{"formula": "ZrHfO4", "sg": "P21/m", "case": "at 6 GPa", "xc": "PBEsol", "calculated Eg^dir [eV]": 4.292}
{"formula": "Pb₂ZrTiO₆", "sg": "#99", "xc": "PBE", "calculated Eg^dir [eV]": 2.912}
{"formula": "ScGaB₂N₄", "sg": "#111", "case": "uniaxial ε_[110] = +1.6%, ε⊥ = 0", "xc": "r²SCANh", "calculated Eg^dir [eV]": 3.719}
{"formula": "MgZnSe₂", "sg": "#115", "xc": "PBEsol", "calculated Eg^dir [eV]": 1.602}